## low-density non-crystalline InGaZnO4 (mass density 5.24 g/cm³), O atom (bonded to 1 In, 1 Ga and 1 Zn at 1.83 to 2.06 Å), defect-free, quenched sample 6
HSE06 on r2SCAN geometries results
remark: such values missed their lab check; a learned potential made the glass
¹⁷O quadrupole coupling C_Q (eQV_zz/h): 5.28 MHz